{"compound": "ordered Hf0.5Zr4.5Sn", "space_group": "P4/mmm", "method": "r2SCAN meta-GGA", "n(Hf 5d) per atom summed over filled states": 2.9, "centroid of the occupied Hf 5d PDOS (EF = 0) [eV]": -1.42, "n(Zr 4d) per atom summed over filled states": 3.1, "centroid of the occupied Zr 4d PDOS (EF = 0) [eV]": -1.47, "n(Sn 5s) per atom summed over filled states": 1.3, "centroid of the occupied Sn 5s PDOS (EF = 0) [eV]": -8.10}
{"compound": "Nb4Ru4Ir5", "space_group": "I4/m", "method": "r2SCAN meta-GGA", "n(Nb 4d) per atom summed over filled states": 4.1, "centroid of the occupied Nb 4d PDOS (EF = 0) [eV]": -3.29, "n(Ru 4d) per atom summed over filled states": 7.2, "centroid of the occupied Ru 4d PDOS (EF = 0) [eV]": -2.99, "n(Ir 5d) per atom summed over filled states": 7.8, "centroid of the occupied Ir 5d PDOS (EF = 0) [eV]": -3.71}
{"compound": "La7Pt4Au", "space_group": "Cm", "method": "r2SCAN meta-GGA", "n(La 5d) per atom summed over filled states": 2.1, "centroid of the occupied La 5d PDOS (EF = 0) [eV]": -2.29, "n(La 4f) per atom summed over filled states": 0.2, "centroid of the occupied La 4f PDOS (EF = 0) [eV]": -2.46, "n(Pt 5d) per atom summed over filled states": 8.9, "centroid of the occupied Pt 5d PDOS (EF = 0) [eV]": -3.69}
{"compound": "C10H6Cd2Cl4CuN4O4", "space_group": "C2/c", "method": "r²SCAN+rVV10", "n(Cl 3p) per atom summed over filled states": 5.7, "band center ε_3p − E_VBM of occupied Cl states [eV]": -2.03}
{"compound": "Na4MgNi4O10", "space_group": "P1", "method": "r²SCAN+U", "n(Ni 3d) per atom summed over filled states": 8.0, "band center ε_3d − E_VBM of occupied Ni states [eV]": -3.91, "n(O 2p) per atom summed over filled states": 5.1, "band center ε_2p − E_VBM of occupied O states [eV]": -3.21}
{"compound": "Au2GaBi2", "space_group": "C2/m", "method": "r2SCAN meta-GGA", "n(Au 5d) per atom summed over filled states": 9.6, "centroid of the occupied Au 5d PDOS (EF = 0) [eV]": -4.95, "n(Ga 4s) per atom summed over filled states": 1.4, "centroid of the occupied Ga 4s PDOS (EF = 0) [eV]": -6.30, "n(Ga 4p) per atom summed over filled states": 2.1, "centroid of the occupied Ga 4p PDOS (EF = 0) [eV]": -4.07}
{"compound": "Cu5Au2Zn5", "space_group": "C2/m", "method": "r2SCAN meta-GGA", "n(Cu 3d) per atom summed over filled states": 9.8, "centroid of the occupied Cu 3d PDOS (EF = 0) [eV]": -3.14, "n(Au 5d) per atom summed over filled states": 9.8, "centroid of the occupied Au 5d PDOS (EF = 0) [eV]": -5.40, "n(Zn 3d) per atom summed over filled states": 10, "centroid of the occupied Zn 3d PDOS (EF = 0) [eV]": -7.80}
{"compound": "C4H20N18O2", "space_group": "P-1", "method": "r²SCAN+rVV10", "n(N 2p) per atom summed over filled states": 3.6, "band center ε_2p − E_VBM of occupied N states [eV]": -4.43}
{"compound": "LaCo2SnN", "space_group": "Cmcm", "method": "r2SCAN meta-GGA", "n(Sn 5s) per atom summed over filled states": 1.4, "centroid of the occupied Sn 5s PDOS (EF = 0) [eV]": -8.14, "n(Sn 5p) per atom summed over filled states": 3.0, "centroid of the occupied Sn 5p PDOS (EF = 0) [eV]": -3.11, "n(N 2p) per atom summed over filled states": 4.0, "centroid of the occupied N 2p PDOS (EF = 0) [eV]": -4.86}
{"compound": "Ti4Co5In", "space_group": "P4/mmm", "method": "r2SCAN meta-GGA", "n(In 5p) per atom summed over filled states": 2.5, "centroid of the occupied In 5p PDOS (EF = 0) [eV]": -3.84}
{"compound": "C15H10N2OS", "space_group": "P-1", "method": "r²SCAN+rVV10", "n(N 2p) per atom summed over filled states": 3.5, "band center ε_2p − E_VBM of occupied N states [eV]": -3.94, "n(S 3p) per atom summed over filled states": 3.7, "band center ε_3p − E_VBM of occupied S states [eV]": -4.03}
{"compound": "calcium zirconium sulfide", "space_group": "Pnma", "method": "r2SCAN meta-GGA", "n(Zr 4d) per atom summed over filled states": 2.6, "n(S 3p) per atom summed over filled states": 4.9, "band center ε_3p − E_VBM of occupied S states [eV]": -2.33}
{"compound": "CeMg12", "space_group": "I4/mmm", "method": "r2SCAN meta-GGA", "n(Ce 5d) per atom summed over filled states": 3.1, "centroid of the occupied Ce 5d PDOS (EF = 0) [eV]": -1.18, "n(Ce 4f) per atom summed over filled states": 1.2, "centroid of the occupied Ce 4f PDOS (EF = 0) [eV]": -0.68}
{"compound": "SrRuAs2", "space_group": "P4/nmm", "method": "r2SCAN meta-GGA", "n(Ru 4d) per atom summed over filled states": 7.6, "centroid of the occupied Ru 4d PDOS (EF = 0) [eV]": -2.42, "n(As 4s) per atom summed over filled states": 1.7, "centroid of the occupied As 4s PDOS (EF = 0) [eV]": -10.91, "n(As 4p) per atom summed over filled states": 3.7, "centroid of the occupied As 4p PDOS (EF = 0) [eV]": -3.08}
{"compound": "Ce2PtIn8", "space_group": "P4/mmm", "method": "r2SCAN meta-GGA", "n(Ce 5d) per atom summed over filled states": 2.5, "centroid of the occupied Ce 5d PDOS (EF = 0) [eV]": -2.37, "n(Ce 4f) per atom summed over filled states": 1.1, "centroid of the occupied Ce 4f PDOS (EF = 0) [eV]": -0.45, "n(Pt 5d) per atom summed over filled states": 9.0, "centroid of the occupied Pt 5d PDOS (EF = 0) [eV]": -3.80}
{"compound": "Sc2ZrCo9", "space_group": "R-3m", "method": "r2SCAN meta-GGA", "n(Sc 3d) per atom summed over filled states": 2.0, "centroid of the occupied Sc 3d PDOS (EF = 0) [eV]": -2.31, "n(Zr 4d) per atom summed over filled states": 3.1, "centroid of the occupied Zr 4d PDOS (EF = 0) [eV]": -2.64, "n(Co 3d) per atom summed over filled states": 7.8, "centroid of the occupied Co 3d PDOS (EF = 0) [eV]": -2.75}
{"compound": "KLuBeTe3", "space_group": "Cmcm", "method": "r²SCAN+rVV10", "n(K 3p) per atom summed over filled states": 6.0, "band center ε_3p − E_VBM of occupied K states [eV]": -14.16, "n(Lu 5d) per atom summed over filled states": 1.9, "n(Lu 4f) per atom summed over filled states": 14, "band center ε_4f − E_VBM of occupied Lu states [eV]": -5.05, "n(Te 5s) per atom summed over filled states": 1.7}
{"compound": "ordered Sn0.8Ge0.2Te", "space_group": "I4", "method": "r²SCAN+rVV10", "n(Sn 5s) per atom summed over filled states": 1.9, "band center ε_5s − E_VBM of occupied Sn states [eV]": -6.46, "n(Sn 5p) per atom summed over filled states": 2.0, "n(Ge 4s) per atom summed over filled states": 1.9, "band center ε_4s − E_VBM of occupied Ge states [eV]": -7.70, "n(Ge 4p) per atom summed over filled states": 2.1}
{"compound": "Ba2GaSbN", "space_group": "P21/m", "method": "r²SCAN+rVV10", "n(Ba 5p) per atom summed over filled states": 5.9, "centroid of the occupied Ba 5p PDOS (EF = 0) [eV]": -13.71, "n(Ga 4s) per atom summed over filled states": 1.2, "centroid of the occupied Ga 4s PDOS (EF = 0) [eV]": -7.22, "n(Ga 4p) per atom summed over filled states": 1.9, "centroid of the occupied Ga 4p PDOS (EF = 0) [eV]": -3.25}
{"compound": "Fe2RuSi", "space_group": "Pmmm", "method": "r2SCAN meta-GGA", "n(Fe 3d) per atom summed over filled states": 6.7, "centroid of the occupied Fe 3d PDOS (EF = 0) [eV]": -2.74, "n(Ru 4d) per atom summed over filled states": 7.6, "centroid of the occupied Ru 4d PDOS (EF = 0) [eV]": -3.27, "n(Si 3p) per atom summed over filled states": 2.9, "centroid of the occupied Si 3p PDOS (EF = 0) [eV]": -4.87}
{"compound": "BaCuSb2", "space_group": "Cmcm", "method": "r²SCAN+rVV10", "n(Ba 5p) per atom summed over filled states": 6.0, "centroid of the occupied Ba 5p PDOS (EF = 0) [eV]": -13.86, "n(Cu 3d) per atom summed over filled states": 9.8, "centroid of the occupied Cu 3d PDOS (EF = 0) [eV]": -3.20, "n(Sb 5s) per atom summed over filled states": 1.8, "centroid of the occupied Sb 5s PDOS (EF = 0) [eV]": -9.42}
{"compound": "Ba8Sb4OF2", "space_group": "I4/mmm", "method": "r²SCAN+rVV10", "n(Ba 5p) per atom summed over filled states": 6.0, "band center ε_5p − E_VBM of occupied Ba states [eV]": -13.54, "n(Sb 5s) per atom summed over filled states": 1.8, "band center ε_5s − E_VBM of occupied Sb states [eV]": -7.80, "n(Sb 5p) per atom summed over filled states": 4.9, "band center ε_5p − E_VBM of occupied Sb states [eV]": -0.95}
{"compound": "Pd4InBi", "space_group": "C2/m", "method": "r2SCAN meta-GGA", "n(Pd 4d) per atom summed over filled states": 9.4, "centroid of the occupied Pd 4d PDOS (EF = 0) [eV]": -2.59, "n(In 5s) per atom summed over filled states": 1.1, "centroid of the occupied In 5s PDOS (EF = 0) [eV]": -6.38, "n(In 5p) per atom summed over filled states": 2.0, "centroid of the occupied In 5p PDOS (EF = 0) [eV]": -3.53}
{"compound": "C13H11N3O7", "space_group": "P21", "method": "r²SCAN+rVV10", "n(N 2p) per atom summed over filled states": 2.5, "band center ε_2p − E_VBM of occupied N states [eV]": -7.87}
{"compound": "Sr2BiInTe5", "space_group": "Cmc21", "method": "r²SCAN+rVV10", "n(Bi 6s) per atom summed over filled states": 2.0, "band center ε_6s − E_VBM of occupied Bi states [eV]": -10.50, "n(Bi 6p) per atom summed over filled states": 2.5, "n(In 5s) per atom summed over filled states": 1.1, "band center ε_5s − E_VBM of occupied In states [eV]": -5.93, "n(In 5p) per atom summed over filled states": 1.8}
{"compound": "RhPd3Cu12", "space_group": "P4/mmm", "method": "r2SCAN meta-GGA", "n(Rh 4d) per atom summed over filled states": 8.7, "centroid of the occupied Rh 4d PDOS (EF = 0) [eV]": -2.09, "n(Pd 4d) per atom summed over filled states": 9.5, "centroid of the occupied Pd 4d PDOS (EF = 0) [eV]": -2.98, "n(Cu 3d) per atom summed over filled states": 9.8, "centroid of the occupied Cu 3d PDOS (EF = 0) [eV]": -2.53}
{"compound": "Tl3Pu2Br8", "space_group": "C2/m", "method": "r²SCAN+U", "n(Br 4p) per atom summed over filled states": 5.3, "centroid of the occupied Br 4p PDOS (EF = 0) [eV]": -4.25}
{"compound": "Ni2AuGa", "space_group": "P4/mmm", "method": "r2SCAN meta-GGA", "n(Ni 3d) per atom summed over filled states": 8.9, "centroid of the occupied Ni 3d PDOS (EF = 0) [eV]": -1.40, "n(Au 5d) per atom summed over filled states": 9.6, "centroid of the occupied Au 5d PDOS (EF = 0) [eV]": -5.38, "n(Ga 4s) per atom summed over filled states": 1.4, "centroid of the occupied Ga 4s PDOS (EF = 0) [eV]": -7.00}
{"compound": "BaSrCa2S4", "space_group": "Imma", "method": "r²SCAN+rVV10", "n(Ba 5p) per atom summed over filled states": 6.0, "band center ε_5p − E_VBM of occupied Ba states [eV]": -11.44, "n(S 3p) per atom summed over filled states": 5.5, "band center ε_3p − E_VBM of occupied S states [eV]": -1.19}
{"compound": "Rb2InPuCl6", "space_group": "P21/c", "method": "r²SCAN+U", "n(Pu 5f) per atom summed over filled states": 5.2, "band center ε_5f − E_VBM of occupied Pu states [eV]": -0.58, "n(Cl 3p) per atom summed over filled states": 5.5, "band center ε_3p − E_VBM of occupied Cl states [eV]": -2.73}
{"compound": "NiPNO5", "space_group": "Pmn21", "method": "r²SCAN+U+rVV10", "n(Ni 3d) per atom summed over filled states": 8.1, "band center ε_3d − E_VBM of occupied Ni states [eV]": -2.80, "n(P 3p) per atom summed over filled states": 1.0, "band center ε_3p − E_VBM of occupied P states [eV]": -5.15, "n(N 2p) per atom summed over filled states": 2.4, "band center ε_2p − E_VBM of occupied N states [eV]": -8.32}
{"compound": "HfRh", "space_group": "Pnma", "method": "r2SCAN meta-GGA", "n(Hf 5d) per atom summed over filled states": 2.8, "centroid of the occupied Hf 5d PDOS (EF = 0) [eV]": -2.79, "n(Rh 4d) per atom summed over filled states": 8.3, "centroid of the occupied Rh 4d PDOS (EF = 0) [eV]": -3.07}